crystal; space group; case; theory; remark; result
amorphous SiO2 surface with Si-CH3 species at an areal density of 4.1 nm⁻²; -; "C atom (in C11H20O2; bonded to H and 2 C) of reacted 2,2,6,6-tetramethyl-3,5-heptanedione (enol) (turned into C12H23O2 (with CH3 from the slab, on Si)), 0.34 nm⁻² coverage"; r2SCAN ΔSCF on r2SCAN+rVV10 geometries; "not checked against measurements; one small patch, and a learned potential made the glass; other products may be lower"; "core-level C 1s binding-energy shift (relative to C bonded to H and 2 C in gaseous Hthd) -1.26 eV; initial-state part of the C 1s shift (relative to C bonded to H and 2 C in gaseous Hthd) -0.48 eV; final-state (screening) part of the C 1s shift (relative to C bonded to H and 2 C in gaseous Hthd) -0.78 eV"
hydroxyl-covered monoclinic HfO2(-111) with OH densities of 2.3 nm⁻² (terminal) and 2.3 nm⁻² (bridging); -; "C atom (bonded to 3 H and N; one of 8 alike) of intact adsorbed Zr(NMe2)4, 0.76 nm⁻² coverage"; r2SCAN ΔSCF on r2SCAN+rVV10 geometries; "not checked against measurements; at best metastable, as a reacted form is lower"; "C 1s binding energy shift with respect to C bound to 3 H and one N in gas-phase TDMAZr -0.72 eV; initial-state C 1s binding-energy shift vs. C bound to 3 H and N in Zr(NMe2)4(g) 0.45 eV; final-state (screening) part of the C 1s shift (relative to C bonded to 3 H and N in gaseous Zr(NMe2)4) -1.17 eV"
clean Ir(111) surface; -; "C atom (bonded to O and Mo, and to Ir of the surface; one of 3 alike) of intact adsorbed Mo(CO)6, 0.98 nm⁻² coverage"; r2SCAN ΔSCF on r2SCAN+rVV10 geometries; "not checked against measurements; at best metastable, as a reacted form is lower"; "chemical shift ΔEb of the C 1s photoelectron line after adding the work function of the surface without adsorbates, taking C attached to O and Mo in gas-phase Mo hexacarbonyl as zero -1.94 eV; initial-state part of the C 1s shift (relative to C bonded to O and Mo in gaseous hexacarbonylmolybdenum, after adding the adsorbate-free surface's work function) 0.70 eV; final-state (screening) part of the C 1s shift (relative to C bonded to O and Mo in gaseous hexacarbonylmolybdenum, after adding the adsorbate-free surface's work function) -2.64 eV"
monoclinic gallium(III) oxide; -; C_O-V_O complex, charge +2, on the O site with 4 Ga at 1.87 to 2.08 Å and the O site with 3 Ga at 1.84 to 1.94 Å, atom: C with 1 O at 1.57 Å and 3 Ga at 1.94 to 2.00 Å, part of the defect; r2SCAN ΔSCF; "such values missed their lab check; less sure, as charge may have moved towards the hole"; "C 1s BE shift referenced to the C_i defect with charge +4 -7.32 eV; final-state contribution to the C 1s core-level shift relative to interstitial C in charge state +4 -1.00 eV"
4H-SiC; P63mc; interstitial Ta, 4H polytype, charge +1, atom: C with 3 Si at 1.81 to 1.90 Å and 1 Ta at 2.12 Å, 2.1 Å from the defect; r2SCAN ΔSCF; such values missed their lab check; "C 1s XPS chemical shift vs. the equivalent site in the defect-free crystal -0.03 eV; ΔEB(C 1s) relative to the perfect-crystal C site average -0.05 eV; initial-state term of ΔEB(C 1s) (defective minus perfect crystal, same site) 0.54 eV; screening contribution to the C 1s binding-energy shift with respect to the corresponding site in the pristine crystal -0.57 eV"
bare Co(0001); -; "C atom (in C4H10Al; bonded to 2 H, C and Al; C-C 1.53 Å, C-Al 2.03 Å) of reacted AlEt3 (split into C4H10Al (on Co) and C2H5 (on Co)), coverage 1.19 per nm²"; r2SCAN ΔSCF on r2SCAN+rVV10 geometries; "not checked against measurements; other products may be lower"; "core-level C 1s binding-energy shift (relative to C bonded to 2 H, C and Al in gaseous AlEt3, after adding the adsorbate-free surface's work function) -1.12 eV; initial-state part of the C 1s shift (relative to C bonded to 2 H, C and Al in gaseous AlEt3, after adding the adsorbate-free surface's work function) 1.56 eV; final-state (screening) part of the C 1s shift (relative to C bonded to 2 H, C and Al in gaseous AlEt3, after adding the adsorbate-free surface's work function) -2.68 eV"
adsorbate-free (111) surface of CoSi2 with Si/Co/Si as its top three atomic layers; -; "C atom (bonded to 3 H and Si; one of 3 alike) of intact adsorbed SiMe3(OMe), 0.91 nm⁻² coverage"; PBEsol ΔSCF on r2SCAN+rVV10 geometries; "not checked against measurements; the hole is probably overscreened in this small cell"; core-level C 1s binding-energy shift (relative to C bonded to 3 H and Si in gaseous SiMe3(OMe), after adding the adsorbate-free surface's work function) -0.24 eV
clean Mo(110) surface; -; "C atom (in C12H11Mo; bonded to 2 C, and to 3 Mo of the surface) of reacted Mo(C6H6)2 (split into C12H11Mo (on Mo) and H (on Mo)), 0.89 nm⁻² coverage"; PBEsol ΔSCF on r2SCAN+rVV10 geometries; "not checked against measurements; other products may be lower"; core-level C 1s binding-energy shift (relative to C bonded to H, 2 C and Mo in gaseous Mo(C6H6)2, after adding the adsorbate-free surface's work function) -1.55 eV